First-principles data

With PBEsol ΔSCF on r2SCAN+rVV10 geometries, we obtain for a C atom (in C4F3; bonded to 2 C, and to 3 W of the surface) of reacted hexafluorobutadiene (split into 3 × F (on W) and C4F3 (on W)) on bare W(110) (coverage 0.88 per nm²) (remark: not checked against measurements; other products may be lower) a core-level C 1s binding-energy shift (relative to C bonded to 2 C and F in gaseous C4F6, after adding the adsorbate-free surface's work function) of -4.84 eV.
With HSE06 on r2SCAN geometries, we obtain for an In atom (bonded to 5 O; 3.97 Å from the defect) at an O vacancy (charge +2; the missing O was bonded to 2 In and 2 Zn; nearest metals Zn at 2.2 Å, In at 2.4 Å, In at 2.5 Å, Zn at 2.7 Å and Ga at 3.4 Å) in amorphous phase of In-Ga-Zn-O with 3:1:1 cation stoichiometry (remark: such values missed their lab check, which had only other elements; a learned potential made the glass; the sign means little, as η is near 1) a quadrupole coupling C_Q of ¹¹⁵In of -156 MHz.
Calculations on SiI2N(C(CH3)(NCH(CH3)2))(CH(CH3)2) adsorbed on Ni-terminated δ-Ni2Si(100) (axes b < a < c) with rev-vdW-DF2 (remark: this method missed its lab check) yield a formation energy (against CH4(g), NH3(g), SiH4(g), HI(g) and H2(g)) of 2.10 eV.
With r2SCAN+rVV10, we obtain for the reaction SiH2CH3* → SiH2* + CH3* (decomposition of an adsorbed fragment; the group's CH3 moves to a surface Ge atom that is two bonds from its site, and its Si atom bonds to a surface Ge atom that is two bonds from its site) at the two atoms of one dimer (Ge-SiH2CH3 and Ge-H) on otherwise clean Ge(001)-2×1 (2.56 nm² cell) (remark: not checked against measurements; a state with two lone dangling bonds may have a lower, spin-polarized form) a reaction energy of 0.23 eV.
With transition-state theory on r2SCAN+rVV10, we obtain for H2O adsorbed on a full inhibitor layer of benzotriazole (bound by benzotriazole + NH2* → C6H4N3* + NH3; 3.4 per nm²) on amorphous Si3N4 surface with 4.3 NH2 nm⁻² and 4.3 NH nm⁻² (1.16 nm² cell, gas at 10 Pa) (remark: this method missed its lab check on layers' densities and losses; one patch of a glass that a learned potential made; the slab has a lower form) a log10 of the equilibrium fractional coverage by the intact molecule, ignoring reactions (250 °C) of -5.8.
With CCSD(T)//ωB97X-D3(BJ), we obtain for gaseous AlHBr2 (name: dibromohydridoaluminium) (remark: not checked against measurements) an adiabatic electron affinity of 1.11 eV and an anion vertical detachment energy of 2.18 eV.
Calculations on an O atom (bonded to 2 Ga; 2.74 Å from the defect) at an O vacancy (charge +2; the missing O was bonded to 1 In, 1 Ga and 1 Zn; nearest metals In at 2.2 Å, Zn at 2.7 Å, Ga at 2.8 Å, Zn at 3.0 Å and Zn at 3.2 Å) in amorphous InGaZnO4 of low density (5.24 g/cm³) with DFT (r2SCAN) (remark: such values missed their lab check; a learned potential made the glass) yield a quadrupole coupling C_Q of ¹⁷O of 4.48 MHz and a field-gradient asymmetry η of 0.58.
With DFT (r2SCAN), we obtain for Co on Si's site in NiSi (Pnma) (remark: not checked against measurements) a solution energy (against bulk Co and bulk Si) of 1.47 eV.
Calculations on H at an interstitial site in amorphous In-Zn oxide (In:Zn = 1:3 at. ratio) (153-atom sample no. 2) with hybrid DFT (HSE06) (remark: a learned potential made the glass; not checked against measurements; the RPA puts such levels lower in energy) yield a transition level below conduction band (+1/-1, between each charge's most stable site, counting only the hydride at -1) of -1.24 eV and a transition level below conduction band (+1/-1, between each charge's most stable site) of -0.97 eV.
With RPBE//rev-vdW-DF2, we obtain for Al(CH3)2Br on Al/Sc-terminated Al3Sc(111) (remark: the same calculation in rev-vdW-DF2 missed its lab check on binding energies; some starts fell apart, so it may be short-lived) a harmonic free energy of adsorption at 10 Pa (200 °C) of 0.74 eV, a harmonic free energy of adsorption at 10 Pa (300 °C) of 1.01 eV and a harmonic free energy of adsorption at 10 Pa (400 °C) of 1.28 eV.
With DFT (r2SCAN), we obtain for an O atom (neighbours Ga at 1.86 Å (which has 4 O), Ga at 1.88 Å (5 O), Ga at 2.00 Å (6 O); H at 2.19 Å; 2.19 Å from the defect) at an O vacancy holding two H (charge 0; as two H on metals; the missing O was bonded to 4 Ga; nearest metals Ga at 1.8 Å, Ga at 2.1 Å, Ga at 2.2 Å, Ga at 2.3 Å and Ga at 3.2 Å) in glassy Ga2O3 (remark: such values missed their lab check; a learned potential made the glass) a quadrupole coupling C_Q of ¹⁷O of 5.13 MHz and a field-gradient asymmetry η of 0.42.
With TASK on r2SCAN+rVV10 geometries, we obtain for a ferroelectric o-phase (Pca21) Hf0.5Zr0.5O2 (001) layer between two grounded Hf-terminated HfN (111) contacts (8 cation planes thick, ordered alloy, rock-salt HfN strained to fit the film, abrupt single-domain model, polarization counted from cubic fluorite) (remark: not checked against measurements; the electrode is strained by up to 5.3%; the film became distorted at an interface) an out-of-plane electric field in the film (negative if it opposes the polarization) of -2.2 MV/cm.
With PBE0-D3(BJ)//ωB97X-D3(BJ), we obtain for the gas-phase dissociative electron attachment e⁻ + NHSiMe3 → (CH3)2SiNH⁻ + CH3 (parent molecule: trimethylsilylaminyl radical) (remark: not checked against measurements) a thermochemical threshold energy at 0 K of 1.73 eV.
With DFT (PBEsol), we obtain for diffusion of the S_O-V_O complex in monoclinic ZrO2 (path: the lowest for long-range travel within one plane, charge +2) (remark: not checked against measurements) a migration barrier of 2.27 eV.
Calculations on dissociative electron attachment to gas-phase WOBr2 yielding Br⁻ and WOBr with r2SCAN-D4//ωB97X-D3(BJ) (remark: not checked against measurements; a ground state's spin is unsure) yield a thermochemical threshold energy at 0 K of 0.81 eV.
With DFT (r2SCAN), we obtain for a Ga atom (bonded to 5 O; 3.41 Å from the defect) at an O vacancy holding one H (charge -1; as H on metal; the missing O was bonded to 3 Ga; nearest metals Ga at 1.6 Å, In at 1.8 Å, Ga at 2.1 Å, Ga at 3.1 Å and Ga at 3.4 Å) in amorphous In-Ga oxide (In:Ga = 1:5) (remark: not checked against measurements; a learned potential made the glass; metals trap two of the electrons, and in HSE06 such forms are almost never as stable as charge +1; without the cell's charged background, about 0.2 eV higher per unit of positive charge; with the core hole its sign may differ) an initial-state Ga 1s binding-energy shift (relative to its element's mean in the defect-free film) of 0.17 eV and an initial-state Ga 1s binding-energy shift (relative to the same atom without the defect) of -0.18 eV.
Calculations on Al(CH3)3* → Al(CH3)2* + CH3* on Rh(111) with 7.0 CH3/nm² preadsorbed (1.01 nm² cell) with RPBE//rev-vdW-DF2 (remark: the saddle has no imaginary mode on a rigid slab; the saddle is mainly another motion than the bond's breaking; the reactant is unbound in this method, so this means little) yield an activation barrier from the adsorbed reactant of 2.12 eV.
Calculations on F atom elimination from SnF4 upon gas-phase electron capture to leave the SnF3⁻ anion with B2GP-PLYP-D3(BJ)//ωB97X-D3(BJ) (remark: not checked against measurements) yield a thermochemical threshold energy at 0 K of 0.31 eV.
Calculations on an In atom (bonded to 3 O at 2.11 to 2.21 Å and 1 Ga at 2.71 Å; 1.6 Å from the defect's centre; 1.0 Å into the amorphous In3GaZn2O8 from the interface) at an O vacancy (charge 0; 0.1 Å into the amorphous In3GaZn2O8 from the interface) in a stack of all-amorphous Al2O3-on-In3GaZn2O8 stack with HSE06 ΔSCF (remark: atoms' shifts narrowly missed their lab check; one small model of the interface; not converged with the cell's size) yield a core-level In 3d binding-energy shift (relative to the same atom without the defect) of -0.13 eV.
Calculations on the reaction in which H2O2 in water oxidizes the germanium–silicon bond of the SiGe model cluster GeH(SiH3)2-SiH3 (3 further explicit waters, etchant at 1 mol/L, one-step oxidation) with r2SCAN-D4/SMD//B3LYP-D4 (remark: this method missed its lab check) yield a Gibbs energy of the reactant complex relative to the separated reactants (25 °C) of 30.4 kJ/mol, a Gibbs energy of the transition state relative to the separated reactants (Ge-O forms, Si-O forms, Ge-Si breaks, O-O breaks and 4 H transfers, 25 °C) of 88.2 kJ/mol and a Gibbs energy of the product complex relative to the separated reactants (25 °C) of -380.8 kJ/mol.
With DFT (r2SCAN), we obtain for RuAl (CsCl prototype), Σ5 (210)[001] symmetric tilt GB, Cl on Al site (one impurity atom per 1.19 nm²) (remark: not checked against measurements) a segregation energy from a substitutional site in bulk RuAl (negative if bound) (most stable site) of -1.14 eV.
Calculations on the isolated neutral I–Au diatomic system (lowest electronic state found, head-on collision, by centre-of-mass energy) with scalar-relativistic r2SCAN (remark: not checked against measurements) yield a distance of closest approach (at 1 eV) of 1.977 Å, a distance of closest approach (at 3 eV) of 1.900 Å, a distance of closest approach (at 10 eV) of 1.742 Å, a distance of closest approach (at 30 eV) of 1.536 Å, a distance of closest approach (at 100 eV) of 1.275 Å and a distance of closest approach (at 300 eV) of 1.032 Å.
With RPBE-D3//r2SCAN+rVV10, we obtain for CF adsorbed on a free monolayer of MoS2 (coverage 0.72 per nm², intact) (remark: not checked against measurements) an adsorption energy (negative if bound) of -0.57 eV.
Calculations on cubic rocksalt (B1) ZnO doped with titanium on 2.08% of the cation sites, charge-balanced by vacancies on 2.08% of the cation sites (stress-free, one quasi-random Zn46TiO48 cell) with r2SCAN+rVV10 yield a mean Bader charge of Zn of 1.34 e, a mean Bader charge of Ti of 2.33 e and a mean Bader charge of O of -1.33 e.